Calculated properties

Y2ScInN4 (space group Cmmm), at 5 GPa
functional: hybrid DFT (HSE06)
calculated band gap: 1.90 eV

ZnRu2B2 (space group P4/mbm, No. 127)
functional: hybrid DFT (HSE06)
calculated band gap: 0.00 eV

ZnPdAu6 (space group I4/mmm, No. 139), lattice fixed to that of CdPdAu6
functional: hybrid DFT (HSE06)
calculated band gap: 0.00 eV

NbAg4 (space group I4/m, No. 87), ε_biax = -2% in the (001) plane
functional: DFT (r2SCAN)
calculated band gap: 0.00 eV

LaPd4Au (space group Cmmm, No. 65), lattice fixed to that of LaPd4Cu
functional: DFT (r2SCAN)
calculated band gap: 0.00 eV

MgHgSe2 (space group Pmn21, No. 31)
functional: M06-SX
calculated band gap: 1.49 eV

TiMnIrNi (space group Pmmm, No. 47)
functional: optB86b-vdW
remark: not the ground state
calculated band gap: 0.00 eV

BaTiV2O8 (space group C2/m, No. 12)
functional: hybrid DFT (HSE06)
calculated band gap: 3.88 eV